Within HSE06, a (112̄0)-oriented surface of trigonal Mg₂Cd₂S₃Te [P3m1] (4.2 Å thick) is found to have a theoretical smallest direct gap of 3.562 eV.
A (100)-oriented surface of monoclinic MgBiS₂Br [C2/m] (6.3 Å thick) was studied in HISS, where its theoretical smallest direct gap equals 2.432 eV.
Within HISS, the (11-20) surface of HgInPSe [R3m] (10.5 Å film) is found to have a theoretical smallest direct gap of 1.760 eV.
Within HSE06, the (100) surface of NaCuZrTe3 [Pnma] (14.7 Å film) is found to have a theoretical smallest direct gap of 0.586 eV.